Simulation summary

At the r2SCAN level, a Zr$_3$RhCo$_2$Ga$_3$(10-10) slab (space group P-62m) (12.0 Å film) shows a density of states within about 0.2 eV of the Fermi level of 0.714 states/eV per atom.

Measurements on SiO2 (quartz, P3121) find a formation enthalpy of -217.5 kcal/mol (298 K). According to LDA, SiO$_2$ (space group C2/m) (remark: doubtful: it includes the strain energy of another functional's geometry) has an energy of formation of -3.09 eV/atom.

At the DD-r²SCANH level, lead on the tin site in SrBi$_2$SnO$_6$ (space group R3) (1 in 4) shows a calculated widest gap near the Fermi level of 3.662 eV and a calculated gap between filled and empty levels of 3.662 eV.

At the HSEsol level, Ta$_4$NbN$_5$ (space group Cm) shows a density of states within about 0.4 eV of the Fermi level of 0.028 states/eV per atom.

At the r2SCAN level, a neutral antimony vacancy (site 3 of 3) in Sr$_2$CaPd$_3$Sb$_4$ (space group P-4m2) (30-atom cell) shows a mean outward shift of the defect site's first shell of neighbours of -0.006 Å and a largest shift of a host atom of 0.472 Å.

According to HSE06, the Nb(Ni) defect in barium nickelate (space group #186) (1 of 6 replaced) (remark: doubtful) has a calculated widest gap near the Fermi level of 1.510 eV.

At the HSE06 level, YBiSe (space group P4/nmm) (remark: doubtful) shows a calculated smallest direct gap of 0.582 eV.

At the LDA level, a sheet of WMo$_4$Se$_{10}$ (space group Cm) (1 layer) shows an electron affinity of 4.16 eV.

According to r2SCAN, a neutral tantalum vacancy (8-fold site) in Ta$_8$W (space group I4/mmm) (27-atom cell, W-rich) has a defect formation energy of 3.15 eV.

According to BEEF-vdW, a (101) film of LaY$_2$Sc$_2$ (about 12 Å thick (on the ordered crystal's own axes)) has a work function of 3.18 eV.

At the HSEsol level, a perovskite CaRuO$_3$(001) slab (7.9 Å film) (remark: doubtful) shows a work function of 4.43 eV.

At the r2SCAN level, Ti$_2$Co$_2$In (space group P4/mbm) shows a lattice constant a of 7.021 Å, a lattice constant c of 2.926 Å, a density of 7.561 g/cm³, a mean distance to the nearest neighbour of 2.562 Å and a shortest distance between two atoms of 2.514 Å.

At the r2SCAN level, a sheet of Bi$_2$Sb$_4$Se$_4$Te$_5$ (space group Cm) (2 layers) (remark: doubtful) shows an ionization energy of 4.84 eV.

At the HSE06 level, a Hf$_2$IrSi$_2$(100) slab (space group P4/mbm) (12.4 Å film) (remark: doubtful) shows a work function of 3.93 eV.

According to r²SCAN+rVV10, tantalum on the vanadium site (site 1 of 7) in V$_{15}$Mn (space group Cmmm) (1 in 30) has a density of states within about 0.4 eV of the Fermi level of 1.400 states/eV per atom.

According to HSE06, a TiRh$_2$Sn(100) slab (space group I4/mmm) (8.2 Å film) has a density of states within about 0.2 eV of the Fermi level of 0.497 states/eV per atom.